First-principles data

Task: estimate the TM result for InRuAs (indium ruthenium arsenide) [P-62m].
Answer: density of states within about 0.2 eV of the Fermi level 0.663 states/eV per atom

Task: estimate the MACE-MPA-0 (machine-learned potential) result for Sr<sub>4</sub>PbS<sub>5</sub> (strontium lead sulfide) [I4/m].
Answer: formation energy -1.84 eV/atom

Task: estimate the PET-OMat-S+D3(BJ) (machine-learned potential) result for In2GaAlAs4 [P-4m2].
Answer: lowest optical phonon at the zone centre (negative if imaginary) 46.12 cm⁻¹, mean lattice thermal conductivity at 300 K 15.64 W/(m K), lattice thermal conductivity across the c axis at 300 K 16.96 W/(m K), lattice thermal conductivity along the c axis at 300 K 13.01 W/(m K) and mean lattice thermal conductivity at 300 K with a single isotope of each element 15.69 W/(m K)

Task: estimate the rVV10 result for NbWS3Se [P3m1].
Answer: volume 20.0 Å³/atom